Calculated properties

| compound | symmetry | theory | result |
|---|---|---|---|
| VAgRb2Br6 | C2/m, monoclinic | r2SCAN+U+rVV10 | electron mass (along b) 2.8 m_e; electron mass (along a) 39 m_e |
| GaRh5Sc2B2 | P4/mbm, tetragonal | r²SCAN | resistivity times mean free path along worst axis 43.2 ×10⁻¹⁶ Ω m² |
| Ca3AgC | P-1 | r²SCAN | field gradient Vzz (Ag) -4.67 ×10²¹ V/m²; field gradient's asymmetry (Ag) 0.62; field gradient Vzz (C) -5.94 ×10²¹ V/m²; field gradient's asymmetry (C) 0.07 |
| Fe2AgKCl8 | P-3m1, trigonal | r2SCAN+U+rVV10 shifted to the HSE06 gap | refractive index at long wavelengths 1.77; electronic permittivity 3.14; refractive index at 589 nm 1.86; birefringence at long wavelengths 0.011; birefringence at 589 nm 0.027; Abbe number 9.9 |